First-principles data

When zirconium(IV) oxide in P2_1/c, no. 14 (baddeleyite structure, axes a < b < c, β = 99°, in tension along [001], other stresses relaxed) is calculated with r2SCAN, the true tensile stress at 8.1% strain is 15.7 GPa.

We ran PBEsol ΔSCF on r2SCAN+rVV10 geometries on a Cl atom (in Cl4MoO; bonded to Mo) of reacted MoOCl4 (split into Cl4Mo (on N and Ta) and O (on Ta)) on distorted cubic TaN(100) without adsorbates (coverage 0.65 per nm²) (remark: not checked against measurements; the thin slab distorts; the surface is metastable, as it has a lower form; the slab is probably too thin, so it may be 0.4 eV off; other products may be lower) and found that its Cl 2p3/2 BE shift (after adding the work function of the surface without adsorbates, reference: Cl attached to Mo in MoOCl4 vapor) is -4.93 eV.

When an O atom (bonded to 3 In; to 2 In and 1 Ga without the defect; 3.30 Å from the defect) at interstitial H (charge -1; as H on metal; nearest metals Zn at 1.6 Å, Ga at 1.7 Å, Zn at 3.0 Å, Ga at 3.2 Å and In at 3.3 Å) in amorphous InGaZnO4 (cooled at 3 K/ps) is calculated with r2SCAN (remark: such values missed their lab check; a learned potential made the glass; usually not the lowest form at this charge), the C_Q (e²qQ/h) of ¹⁷O is 3.24 MHz and the electric-field-gradient (EFG) asymmetry η is 0.24.

When Se incorporated on the O sublattice (Se_O) in beta-gallium sesquioxide in C2/m, no. 12 (charge +2, on the O site with 3 Ga at 1.84 to 1.94 Å, atom: Se with 1 O at 1.86 Å and 3 Ga at 2.35 to 2.68 Å, part of the defect) is calculated with r2SCAN ΔSCF (remark: such values missed their lab check, which had only other elements), the ΔEB(Se 3d) relative to Se_O (q = 0) is 2.60 eV, the initial-state Se 3d binding-energy shift with respect to the Se_O defect with charge 0 is 2.58 eV and the core-hole screening contribution to the Se 3d binding-energy shift with respect to substitutional Se_O with charge 0 is 0.02 eV.

When a Hf atom (in C6H16HfN2; bonded to 2 N, and to 3 O of the surface) of the adsorbed product of the step O-H* + O-Hf(NEtMe)3* → (O)2Hf(NEtMe)2* + HNEtMe (earlier: Hf(NEtMe)4 binds at O-H and loses NEtMe as HNEtMe) on amorphous Ta2O5 surface with OH at an areal density of 4.7 nm⁻² (coverage 0.79 per nm²) is calculated with PBEsol ΔSCF on r2SCAN+rVV10 geometries (remark: not checked against measurements; one small patch, and a learned potential made the glass; the surface is metastable, as it has a lower form; the product may have lower forms; less sure for a transition metal in a compound), the shift in Hf 4f7/2 binding energy from that of Hf with 4 N nearest neighbours in Hf(NEtMe)4 vapour is 0.22 eV.

We ran LDA on rescaled PBEsol geometries on the (0 1 -1 10)-oriented surface of cobalt metal in P6_3/mmc, no. 194 (unreconstructed, vicinal to (0001)) (remark: not checked against measurements) and found that its electron work function is 5.13 eV.

We ran DD-PBE0 on V_O containing one H in amorphous In_1Sn_1Zn_1O_x (Fermi level at the conduction band minimum, against ½O2 and ½H2) (remark: a learned potential made the glass; not checked against measurements; some of its traps are shallow in r2SCAN, and may ionise in a larger cell; at some sites another trap is over 1 eV lower) and found that its standard deviation of the defect formation energy across sites (q = -1) is 0.86 eV.

When the reaction N-AlMe2* + H → N-AlMe(CH2)* + H2 (hydrogen abstraction by a radical; following N-H* + AlMe3 → N-AlMe2* + CH4; the grafted Al is bonded to one N and one NH2 of the surface) on AlN(10-10) passivated with one NH2 group per top-layer Al and one H atom per top-layer N (0.93 nm² cell) is calculated with transition-state theory on r2SCAN+rVV10 (remark: not checked against measurements), the log_10 k(100 °C) for barrier crossing by the adsorbed reactant (k in s⁻¹) is 10.5 and the log_10 k(200 °C) for barrier crossing by the adsorbed reactant (k in s⁻¹) is 11.1.

We ran PBEsol on HSE06 geometries on C on Al's site next to Cl on O's site in α-Al2O3 in R-3c (charge +1, spin 1/2, about C1 symmetry) and found that its sum of Al atomic spin populations is 0.05 electrons, its sum of C atomic spin populations is 0.64 electrons, its sum of Cl atomic spin populations is 0.06 electrons and its sum of O atomic spin populations is 0.24 electrons.

We ran DD-PBE0 on HSE06 geometries on Br incorporated on the O sublattice (Br_O) in cubic diindium trioxide (charge +2, spin 1/2, about C1 symmetry, nucleus: Br with 1 O at 2.36 Å and 4 In at 2.48 to 2.97 Å, part of the defect, 2.36 Å from the atom with the most spin) and found that its e²qQ/h of ⁷⁹Br is 182 MHz and its ∫(ρ↑ − ρ↓) dV over the atom's Voronoi cell is 0.217 electrons.

We ran optB86b-vdW on r2SCAN geometries on Ir impurity in zirconium in P6_3/mmc, no. 194 (remark: the same calculation in r2SCAN missed its lab check on differences between solutes) and found that its equilibrium activation energy for diffusion by the vacancy mechanism, relative to its most stable site is 2.89 eV.

We ran harmonic transition-state theory on rev-vdW-DF2 on C2H5* + O* → CH3CH* + OH* on Ir(100) (remark: this method missed its lab check on barriers) and found that its log10 of the forward rate constant in s⁻¹ at 200 °C, per site at unit coverages is 7.7, its log10 of the forward rate constant in s⁻¹ at 300 °C, per site at unit coverages is 8.5, its log10 of the forward rate constant in s⁻¹ at 400 °C, per site at unit coverages is 9.0 and its log10 of the reverse rate constant in s⁻¹ at 300 °C, per site at unit coverages is 4.5.

We ran r2SCAN on an O atom (bonded to 2 Ga and 1 Zn; 2.84 Å from the defect) at an O vacancy with two H 3.4 and 5.8 Å away (charge +2; as one H on metal and a hydroxyl; the missing O was bonded to 2 Ga and 1 Zn; the metals nearest to the vacant site are Ga at 1.7 Å, Ga at 2.0 Å, Zn at 2.2 Å, Ga at 3.3 Å and Zn at 3.4 Å) in amorphous Ga-Zn oxide (Ga:Zn = 2:1) (remark: not checked against measurements; a learned potential made the glass; includes a lasting rearrangement of the glass; without the cell's charged background, about 0.2 eV higher per unit of positive charge; with the core hole its sign may differ) and found that its ΔEB(O 1s, initial state) with respect to the pristine-film O average is 0.31 eV and its O 1s BE shift (initial state only, same atom, defective minus pristine) is 0.10 eV.

We ran DD-PBE0 on HSE06 geometries on Al incorporated on the Hf sublattice next to F incorporated on the O sublattice (Al_Hf–F_O) in hafnium zirconate in Pc, no. 7 (polar orthorhombic phase, Hf and Zr in alternate (001) planes, charge +1, spin 1/2, on the O site with 2 Hf and 1 Zr at a mean 2.11 Å, about C1 symmetry, nucleus: Zr with 7 O at 2.02 to 2.43 Å, 2.43 Å from the atom with the most spin) (remark: a lower, rearranged state exists; the isotropic part is numerically unsure by about 3 MHz; the isotropic part lacks core polarization) and found that its isotropic ⁹¹Zr HFCC is 7.68 MHz.

We ran LDA on wurtzite GaN with Ca on 16.7% of the cation sites and Si on 16.7% of the cation sites ((0001) film at 0% biaxial strain, one quasi-random Ga32Ca8Si8N48 cell, uniform polarization reversal through the layered hexagonal structure) (remark: the same calculation in r2SCAN+rVV10 missed its lab check; real films switch at far lower fields) and found that its ideal coercive field from the steepest point of the switching energy profile, forward is 42.7 MV/cm and its intrinsic coercive field for backward switching, from the steepest slope of the energy path is 46.1 MV/cm.

When the etch step CH3F(g) → CH3 (on 1 O) + F (on 2 Sr), with the surface's Ti-O parted (CH3F breaking its C-F bond) on adsorbate-free, SrO-terminated (001) slab of tetragonal SrTiO3 (1.21 nm² cell) is calculated with RPBE//r2SCAN+rVV10 (remark: not checked against measurements), the reactant adsorption energy before reaction (negative means binding) is -0.03 eV and the ΔE_rxn (separated reactants → product) is -1.34 eV.

We ran r2SCAN on In incorporated on the Zn sublattice (In_Zn) in MgZn3Se4 in P-43m, no. 215 (an ordered alloy) and found that its In–Se nearest-neighbour bond length for charge +1 is 2.57 Å and its distance of the In atom from the lattice site, charge +1 is 0.00 Å.

We ran HSE06 on a •N≡Ga3 dangling bond with an added F, near the interface of Si3N4 on polar-face GaN (1.1 Å into the GaN from interface 2, the N face, (000-1), of GaN against Si3N4) (remark: one site in one model; the site was built around H, so may be tight; a lower structure may be missing; a nearby site is lower; a lower state of another sort isn't counted; not checked against measurements) and found that its F binding energy (positive if bound) relative to interstitial F 4.9 Å into GaN, Fermi level at the GaN VBM is 1.70 eV.

When Si incorporated on the Al sublattice (Si_Al) in Al8SbAs7 in F-43m, no. 216 (an ordered alloy, on the 16e site with 3 As + 1 Sb neighbours at a mean 2.49 Å) is calculated with HSE06 + a hydrogenic model with r2SCAN's band mass (remark: this method missed its lab check), the (+/0) CTL above the VBM is 1.63 eV and the (+/0) CTL below the CBM is 0.03 eV.

We ran HSE06 on a Si dangling bond (backed by three Si) with added O near the interface of Al2O3 on Si(001) (0.9 Å into the Si from interface 1, the upper (001) face of Si against Al2O3) (remark: one site in one model; the site was built around H, so may be tight; a lower structure may be missing; the passivant also bonds to other atoms; not checked against measurements) and found that its binding energy with respect to atomic O (positive = exothermic binding), q = -1 → -1 is 6.39 eV, its binding energy Eb with respect to a free O atom (EF at the Si VBM, Eb > 0 if bound) is 5.75 eV, its O binding energy with respect to the isolated atom, Fermi energy at the centre of the Si band gap (positive if binding is favourable) is 6.36 eV and its dissociation energy to release a free O atom with the Fermi level at the CBM of Si (positive if bound) is 6.39 eV.

We ran r2SCAN on r2SCAN+rVV10 geometries on a Mo atom (bonded to 6 F, and to 2 O of the surface) of intact adsorbed MoF6 on (-111)-oriented monoclinic HfO2 with a hydroxylated surface holding 2.3 terminal OH, 2.3 bridged OH and 2.3 H2O per square nanometre (coverage 0.76 per nm²) (remark: a bond of the surface opens) and found that its atoms-in-molecules (AIM) charge on Mo in the ground state is 3.05 e.

When Y at the Σ19 (116)[1-10] symmetric tilt grain boundary in bcc Mo (one solute atom per 0.61 nm²) is calculated with r2SCAN (remark: only its sign was checked against measurements), the Δ(2γ_int) per solute atom in the Rice-Wang model, solute in the as-cleaved position (negative = embrittling) is 0.21 eV and the work of separation with solute minus that without, per area (solute not moved to another surface site after cleavage) is 0.05 J/m2.

We ran r2SCAN-D4/SMD//B3LYP-D4 on the oxidation of the Si–Si bond in the silicon cluster model SiH(SiH3)F-SiH3 by ClO⁻ in aqueous solution (3 further explicit waters, etchant at 1 mol/L, multistep oxidation) (remark: this method missed its lab check; only the oxidant's O transfer was searched, and its Cl transfer may be much faster) and found that its free energy of activation ΔG_act (25 °C, max. rise from reactants or any prior minimum) is 34.5 kJ/mol and its log10 of the Eyring rate constant per bond (s⁻¹) at 25 °C and 1 M etchant is 6.8.

When an unsupported (001) film with a thickness of 0.59 nm, made of tantalum monoarsenide in I4_1md, no. 109 (4 atomic layers, unlike faces with the top one Ta-terminated, with 8.4 H atoms/nm² adsorbed in an ordered layer on the top face, 300 K, current along the more conductive in-plane <100> axis) is calculated with RPBE on rescaled r2SCAN geometries (remark: not checked against measurements; functionals differ widely on its moments), the width-normalised ballistic conductance for a chemical potential shift of -0.2 eV is 4.22 G₀/nm, the width-normalised ballistic conductance for a chemical potential shift of -0.1 eV is 4.24 G₀/nm, the width-normalised ballistic conductance for a chemical potential shift of +0.1 eV is 4.07 G₀/nm and the width-normalised ballistic conductance for a chemical potential shift of +0.2 eV is 3.26 G₀/nm.

When the reaction Ti(N(CH3)2)3(Cp)* + H* → Ti(N(CH3)2)2(Cp)* + HN(CH3)2* on Si-terminated TiSi(210) (axes b < c < a) is calculated with r2SCAN+rVV10//rev-vdW-DF2 (remark: the same calculation in rev-vdW-DF2 missed its lab check; only an estimate, as no saddle converged; further bonds break past the saddle), the activation energy Ea (reference: reactants adsorbed separately) is 1.50 eV.

We ran r2SCAN+rVV10 on the removal of one surface atom as H2O(g) on initially bare α-MoO3(010), after adsorbing 1.5 HCl per nm² (1.29 nm² cell) (remark: not checked against measurements; an upper bound; the slab may be too thin) and found that its minimum removal energy over the sites sampled, any ligands coming from the surface is 1.05 eV.

We ran DD-RSH-CAM on Mn incorporated on the Al sublattice (Mn_Al) in GaAl7N8 in Cm, no. 8 (an ordered alloy, on the 4b site with 4 N neighbours at a mean 1.89 Å) and found that its Mn–N nearest-neighbour bond length for charge -1 is 2.07 Å and its distance of the Mn atom from the lattice site, charge -1 is 0.01 Å.

When a Zn atom (bonded to 4 O and 1 H; to 4 O without the defect; 1.90 Å from the defect) at interstitial H (charge -1; as H on metal; nearest metals Zn at 1.7 Å, Zn at 1.8 Å, Zn at 1.9 Å, Zn at 2.6 Å and Zn at 3.3 Å) in gallium zinc oxide (amorphous, 1 Ga per 2 Zn) is calculated with r2SCAN (remark: not checked against measurements; a learned potential made the glass; usually not the lowest form at this charge; without the cell's charged background, about 0.2 eV higher per unit of positive charge; with the core hole its sign may differ), the ΔEB(Zn 1s, initial state) with respect to the pristine-film Zn average is 0.03 eV and the Zn 1s BE shift (initial state only, same atom, defective minus pristine) is 0.22 eV.

When an As dangling bond (backed by two Ga) near the interface of Al2O3 on As-terminated GaAs(001) (0.7 Å into the GaAs from interface 1, the upper As-terminated (001) face of GaAs against Al2O3, total charge +1, reaction: As-H + H in a bond of the channel → bare As + H2) is calculated with r2SCAN (remark: one path at one site in one model; the bonds that change differ from those named; only one step of a longer route, starting from an intermediate; a lower spin state wasn't relaxed; not checked against measurements), the transition-state energy relative to an isolated neutral dangling bond, gas-phase H2 and a hole at the valence-band maximum of GaAs is 0.43 eV.

We ran DLPNO-CCSD(T)/CBS//B3LYP-D4 plus ωB97M-V/SMD solvation on the wet-etch step in which aqueous F⁻ with NH4⁺ cleaves the Si-Si bond of SiH2F-SiH3 (cluster model of Si) (3 further explicit waters, etchant at 1 mol/L, its parts already together, an alternative to the lowest path found, associative path) (remark: this method missed its lab check; rough, as a constrained structure stands in for a saddle) and found that its free energy of activation ΔG_act (25 °C, max. rise from reactants or any prior minimum) is 75.0 kJ/mol.

We ran PBE0-D3(BJ) on r2SCAN+rVV10 geometries on the reaction Si-O + HBr → Si-Br + H-O of one molecule with one Si-O bond in F-doped silicon oxide (SiOF) with 7 at.% F (amorphous Si36F8O68 model) (at one 1.62 Å bond picked as typical, with the attacked Si bonded to 4 O, and the leaving O to 2 Si at an angle of 150° to the bond) (remark: barely checked against measurements; the glass is a bond-switching model; probably about 0.2 eV too low, to judge by coupled cluster on molecules) and found that its transition-state energy relative to the gas-phase molecule and pristine glass is 1.63 eV and its Ea (from the molecule's lowest state next to the bond) is 1.72 eV.

We ran HSE06 ΔSCF on HSE06+D3(BJ) geometries on an O atom (bonded to 2 Hf at 1.97 to 1.98 Å with an angle of 106°; 3.4 Å from the defect's centre; 1.9 Å into the amorphous HfO2 from the interface) at an O vacancy with added F (charge +1; 0.5 Å into the amorphous HfO2 from the interface) in a stack of a-HfO2-coated WSe2 monolayer (remark: atoms' shifts narrowly missed their lab check; one small model of the interface; includes a wider rearrangement of the stack; atoms move off their sites) and found that its O 1s core-level shift relative to the same atom in the defect-free structure is -0.86 eV.